Calculated properties

| compound | space group | case | functional | remark | result |
|---|---|---|---|---|---|
| NiTeO₄ | P2/c | temperature: 300, mass of: Te, mass: 183.8 | Boltzmann equation in r²SCAN, with Te's mass set to 183.8 | without scattering by spins | phonon thermal conductivity along the b axis at T = 300 K from r²SCAN Boltzmann transport calculations with the mass of one atomic species modified 11.49 W/(m·K); c-axis lattice thermal conductivity at 300 K from the Boltzmann transport equation in r2SCAN with the atomic mass of one element altered 16.11 W/(m·K) |
| Cu₂Li₂Si | R-3m | - | r²SCAN | - | atomic volume 12.2 A^3/atom |
| Ni₃Sb₂Te₂ | Cm | - | r²SCAN+rVV10 | - | atomic volume 19.6 A^3/atom |
| Sc₃BiS₆ | Fdd2 | temperature: 300 | Boltzmann equation in r²SCAN+rVV10 | - | r2SCAN BTE lattice thermal conductivity at 300 K, averaged over x, y and z 2.33 W/(m·K); lattice thermal conductivity along the least conductive direction at 300 K (BTE, r2SCAN) 2.08 W/(m·K); κL anisotropy (max/min) at 300 K from the r²SCAN phonon BTE 1.19; mean phonon Γ/ω (r2SCAN+vdW, 300 K) 2.2 %; coherence fraction κC/(κP + κC) at 300 K in vdW-corrected r2SCAN 11.4 % |